{"compound": "MnCr2V", "space_group": "I4/mmm", "method": "r²SCAN", "V magnetic moment [μ_B]": -1.89, "Mn magnetic moment [μ_B]": 2.96}
{"compound": "Y6As3PS2", "space_group": "C2/m", "method": "r²SCAN", "N(EF) [per eV per atom]": 0.26}
{"compound": "Tc2YBa3O9", "space_group": "P63/mmc", "method": "r²SCAN", "nearest-neighbour bond length d(Tc–O) [Å]": 1.94, "nearest-neighbour bond length d(Y–O) [Å]": 2.22, "nearest-neighbour bond length d(Ba–O) [Å]": 2.82}
{"compound": "CdTl4I6", "space_group": "P4/mnc", "method": "r2SCAN shifted to the HSE06 gap + spin-orbit coupling", "calculated optical absorption onset relative to Eg [eV]": 0.55, "E_onset (direct absorption, α = 10/μm) [eV]": 3.08, "α_direct at λ = 589 nm [per μm]": 0.00, "ideal solar cell efficiency η (thickness L = 0.5 μm, direct absorption) [%]": 7.2}
{"compound": "OsGdRa2O6", "space_group": "Fm-3m", "method": "r²SCAN", "nearest-neighbour bond length d(Os–O) [Å]": 1.98, "nearest-neighbour bond length d(Gd–O) [Å]": 2.28, "nearest-neighbour bond length d(Ra–O) [Å]": 3.01}
{"compound": "YPd2P2", "space_group": "P4/nmm", "method": "r²SCAN", "imaginary dielectric function ε2 (interband only) at 0.5 eV": 36, "imaginary dielectric function ε2 (interband only) at 0.75 eV": 41, "imaginary dielectric function ε2 (interband only) at 1 eV": 33, "imaginary dielectric function ε2 (interband only) at 1.25 eV": 29, "imaginary dielectric function ε2 (interband only) at 1.5 eV": 18, "imaginary dielectric function ε2 (interband only) at 2 eV": 13}
{"compound": "MgLaRbS3", "space_group": "Cmcm", "method": "HSE", "calculated Eg [eV]": 3.86}
{"compound": "UYNa2Te4", "space_group": "P2/m", "method": "r2SCAN+rVV10", "U magnetic moment [μ_B]": 2.80}
{"compound": "TiRhAl", "space_group": "P-62m", "method": "r²SCAN", "imaginary dielectric function ε2 (interband only) at 3 eV": 17, "imaginary dielectric function ε2 (interband only) at 5 eV": 9.2}
{"compound": "PaFr5O5", "space_group": "C2/m", "method": "r2SCAN+rVV10 shifted to the HSE06 gap", "calculated optical absorption onset relative to Eg [eV]": 0.65, "E_onset (direct absorption, α = 10/μm) [eV]": 4.68, "α_direct at λ = 589 nm [per μm]": 0.00, "ideal solar cell efficiency η (thickness L = 0.5 μm, direct absorption) [%]": 5.9}
{"compound": "SrRh4Sb2", "space_group": "P42/mnm", "method": "r²SCAN", "zz component of the Sb electric-field-gradient tensor in its principal axis system [×10²¹ V/m²]": 5.27, "antimony electric field gradient (EFG) asymmetry parameter": 0.67, "modulus of the antimony nuclear quadrupole coupling e²Qq/h [MHz]": 69.2, "highest zero-field quadrupole resonance frequency of the Sb nuclei [MHz]": 19.4}
{"compound": "GaSc3K4O8", "space_group": "R-3m", "method": "r²SCAN", "energy separation ΔE to the next valence band [eV]": 0.00}
{"compound": "W3BC", "space_group": "Cmcm", "method": "r²SCAN", "unscreened intraband plasma energy [eV]": 4.98, "minimum principal-axis bare plasma energy ħω_p,min [eV]": 4.14, "quasi-static Q_LSPR (−ε1/ε2) at 633 nm": 0.07, "opaque-surface solar absorptance α_sol [%]": 37, "visible light transmittance of a 10 nm film [%]": 18, "hyperbolic bandwidth [eV]": 0.00}
{"compound": "TlFrCl2", "space_group": "R-3m", "method": "r2SCAN+rVV10", "mean Bader basin volume V_Bader of Fr [Å^3]": 43.7, "mean Bader basin volume V_Bader of Tl [Å^3]": 33.6, "mean Bader basin volume V_Bader of Cl [Å^3]": 35.7}
{"compound": "IrPdAs", "space_group": "P4/nmm", "method": "r²SCAN", "nearest-neighbour bond length d(Pd–As) [Å]": 2.39, "nearest-neighbour bond length d(Ir–As) [Å]": 2.47}
{"compound": "Rh2Zr", "space_group": "C2/m", "method": "r²SCAN", "reflection dip wavelength λ_dip [nm]": 530, "reflectance at the dip minimum [%]": 53}
{"compound": "BaTe3O7", "space_group": "P21/c", "method": "r²SCAN", "conduction-band effective mass [m_0]": 2.70}
{"compound": "SnRh2Na2O6", "space_group": "C2/m", "method": "r²SCAN", "mean Bader basin volume V_Bader of Na [Å^3]": 8.2, "mean Bader basin volume V_Bader of Rh [Å^3]": 12.4, "mean Bader basin volume V_Bader of Sn [Å^3]": 10.5, "mean Bader basin volume V_Bader of O [Å^3]": 13.7}
{"compound": "ZrSeS2", "space_group": "P21/m", "method": "r2SCAN+rVV10 shifted to the HSE06 gap", "long-wavelength refractive index": 2.84, "ion-clamped dielectric constant": 8.09, "refractive index at 589 nm": 3.08, "long-wavelength birefringence": 0.331, "optical birefringence at 589 nm": 0.300, "E_onset (direct absorption, α = 1/μm) [eV]": 1.78}
{"compound": "AuPd6Ti", "space_group": "P4/mmm", "method": "r²SCAN", "volume [Å³/atom]": 15.2}
{"compound": "OsTl3Cl7", "space_group": "Cm", "method": "r2SCAN+rVV10", "band center ε_3p − E_VBM of occupied Cl states [eV]": -3.36}
{"compound": "C4H6N6O", "space_group": "Cc", "method": "r2SCAN+rVV10", "zz component of the O electric-field-gradient tensor in its principal axis system [×10²¹ V/m²]": -12.7, "oxygen electric field gradient (EFG) asymmetry parameter": 0.87, "modulus of the oxygen nuclear quadrupole coupling e²Qq/h [MHz]": 7.87, "highest zero-field quadrupole resonance frequency of the O nuclei [MHz]": 2.13}
{"compound": "V3Te4", "space_group": "C2/m", "method": "r²SCAN", "plasma frequency ωp [eV]": 1.71, "r.m.s. Fermi speed [×10⁵ m/s]": 2.09, "product of electrical resistivity ρ and carrier mean free path λ [×10⁻¹⁶ Ω m²]": 39.9, "ħω_p,min [eV]": 1.38, "largest intraband plasma frequency [eV]": 2.01, "ρ0λ along the best axis [×10⁻¹⁶ Ω m²]": 26.9}
{"compound": "PtSrGe2", "space_group": "Cmcm", "method": "r²SCAN", "elastic constant C11 [GPa]": 117, "elastic constant C12 [GPa]": 49.7, "elastic constant C13 [GPa]": 53.0, "elastic constant C22 [GPa]": 145, "elastic constant C23 [GPa]": 83.1, "elastic constant C33 [GPa]": 121}
{"compound": "Pt3IrRh4", "space_group": "C2/m", "method": "r²SCAN", "density of states at the Fermi level with spin-orbit coupling [per eV per atom]": 1.32, "atomisation energy per atom including spin-orbit effects [eV/atom]": 5.39}
{"compound": "C20O2I2F8", "space_group": "P21/c", "method": "r2SCAN+rVV10", "C 2p electron count per atom (filled states)": 2.3, "band center ε_2p − E_VBM of occupied C states [eV]": -5.57, "O 2p electron count per atom (filled states)": 4.5, "band center ε_2p − E_VBM of occupied O states [eV]": -3.69, "I 5p electron count per atom (filled states)": 4.8, "band center ε_5p − E_VBM of occupied I states [eV]": -1.35}
{"compound": "orthorhombic Cu3ErBa2O7", "method": "r²SCAN", "O 2p electron count per atom (filled states)": 5.1, "O 2p-band center vs. EF (occupied states) [eV]": -2.76}
{"compound": "PdIrNb2", "space_group": "P4/mmm", "method": "r²SCAN", "CIELAB lightness L*": 84, "color coordinate a*": -3, "b* coordinate in CIELAB colour space": 5, "chroma (C*ab)": 6}
{"compound": "V2NbB4", "space_group": "Immm", "method": "r²SCAN", "elastic constant C11 [GPa]": 629, "elastic constant C12 [GPa]": 153, "elastic constant C13 [GPa]": 112, "elastic constant C22 [GPa]": 511, "elastic constant C23 [GPa]": 163, "elastic constant C33 [GPa]": 625}
{"compound": "Ba2Sn2As2P", "space_group": "C2/m", "method": "r2SCAN+rVV10", "Ba 5p electron count per atom (filled states)": 6.0, "Ba 5p-band center vs. EF (occupied states) [eV]": -13.40, "Sn 5s electron count per atom (filled states)": 1.5, "Sn 5s-band center vs. EF (occupied states) [eV]": -7.08, "Sn 5p electron count per atom (filled states)": 2.4, "As 4s electron count per atom (filled states)": 1.7}
{"compound": "V5Sb4", "space_group": "I4/m", "method": "r²SCAN", "density of states at the Fermi level with spin-orbit coupling [per eV per atom]": 0.32}
{"compound": "CaNpO4 (calcium neptunate)", "space_group": "C2/m", "method": "HSE", "calculated Eg [eV]": 2.44}